Calculated properties

Formula  Space group  Case  Method  Remark  Result  experiment
brookite titanium dioxide  Pbca  -  DFT-HSE06  -  calculated band gap 3.80 eV  band gap = 3.2 eV (brookite, direct)
tetragonal MgNi2P2  I4/mmm  Cu_{Ni}, substitution level 1/10  DFT-HSE06  doubtful: it includes the strain energy of another functional's geometry  substitution energy 0.90 eV  -
monoclinic In7AsSb6  Cm  Pb_{In} (site 7 of 7), substitution level 1/21  DFT-PBEsol  -  substitution energy 0.94 eV  -
tetragonal CsK2OCl  P4/mbm  -  DFT-HSE06  -  volume 30.5 Å³ per atom  -
monoclinic Ca3YZr2N6  C2/m  (010) surface, 10.0 Å thin film  DFT-HSE06  -  work function 4.07 eV  -
monoclinic Be3HgMgZnTe6  Cm  -  HSEsol  -  mean electron effective mass 0.47 electron masses  -
monoclinic U3Fe2Si7  P2/m  Nb_{U} (next to 2 Fe and 12 Si), substitution level 1/6  DFT-PBEsol  -  substitution energy 0.81 eV  -
monoclinic Mg3S2Se  Cc  -  HISS  -  calculated smallest direct gap 4.583 eV  -
orthorhombic HfTi3O8  Immm  neutral Hf_{Ti} (site 1 of 2), calculated in a cell of 36 atoms  M08-HX  -  calculated widest gap near the Fermi level 6.983 eV; calculated gap between filled and empty levels 6.983 eV  -
NbNi2  I4/mmm  -  MACE-MPA-0 (machine-learned potential)  without LO-TO splitting  highest zone-center phonon frequency 231 cm⁻¹  -
monoclinic SrTeSe  Cc  -  DFT-r2SCAN  -  volume 33.3 Å³ per atom  -
monoclinic CsNbP2O8  C2/m  -  DFT-HSE06  -  calculated widest gap near the Fermi level 4.278 eV; calculated gap between filled and empty levels 4.278 eV  -
La2Ni3MnSi4  P-4m2  -  N12  -  net magnetic moment 0.24 μB per atom  -
monoclinic Y2Pt8P  Cm  -  r2SCAN+SOC  -  density of states within about 0.4 eV of the Fermi level 0.439 states/eV per atom  -
tetragonal ZrPdIn2  P4/mmm  neutral In_{Pd}, 32-atom supercell, elemental reference states  PET-OMat-S (machine-learned potential)  -  formation energy 2.15 eV  -
BaBi4O6Cl2  I4/mmm  -  r2SCAN+D3(BJ)  -  lattice constant a 3.936 Å; lattice constant c 31.45 Å  -